First-principles data

PET-OMat-S (machine-learned potential) gives IrTi₃Hf₄Si₈ (Pm) a bulk modulus B of 152 GPa.
vdW-DF predicts that the (110) surface of OsRuB4 (Pmm2) (12.2 Å film) (remark: doubtful: it includes the strain energy of another functional's geometry) has a surface formation energy of 1.98 J/m².
GGA-PBE predicts that rock salt cesium chloride (0 0 1) (Fm3̄m) (10.6 Å slab) has a computed minimum direct band gap of 4.624 eV. In the lab, bulk CsCl (Pm-3m) shows a band gap of 8.3 eV.
GGA-PBEsol gives TiHfGe₂ (Amm2) a formation energy per atom of -0.53 eV atom⁻¹.